monoclinic ZnGa2Te2Se2 (space group #5)
functional: MACE-MPA-0 (machine-learned potential)
bulk modulus: 36 GPa

LaZrPd2 (space group P4/mmm)
functional: MACE-MPA-0 (machine-learned potential)
bulk modulus: 75 GPa

rhombohedral Rb4CsH5 (space group #166)
functional: PET-MAD-S 1.6 (machine-learned potential)
bulk modulus: 12 GPa

NbPtSi (space group P4/nmm)
functional: HSE06
bulk modulus: 234 GPa

orthorhombic InAl2P2As (space group #44)
functional: r²SCAN
bulk modulus: 79 GPa

tetragonal LiBS2 (lithium metathioborate) (space group #122)
functional: PBEsol
bulk modulus: 73 GPa

orthorhombic Sn2SiC3 (space group #44)
functional: PET-OMAD-S (machine-learned potential)
bulk modulus: 154 GPa

cubic ScPdAs (space group #216)
functional: PET-OMat-S (machine-learned potential)
bulk modulus: 98 GPa

monoclinic Ta10PdPt (space group #12)
functional: PBEsol
bulk modulus: 220 GPa

orthorhombic Mg3VO4 (space group #65)
functional: PBEsol
remark: not the ground state
bulk modulus: 148 GPa

monoclinic Sn3PbS2Se2 (space group #12)
functional: PBEsol
bulk modulus: 58 GPa

tetragonal Zr2AgAl (space group #123)
functional: EAM (force field)
bulk modulus: 98 GPa

tetragonal K2Na2SeTe (space group #99)
functional: PET-OMAD-S (machine-learned potential)
bulk modulus: 18 GPa

rhombohedral TiNbMo3 (space group #160)
functional: MACE-MPA-0 (machine-learned potential)
bulk modulus: 234 GPa

tetragonal TiZn2Al (space group #123)
functional: HSE06
bulk modulus: 109 GPa

trigonal Li2ZrP2 (space group #164)
functional: HSE06
bulk modulus: 71 GPa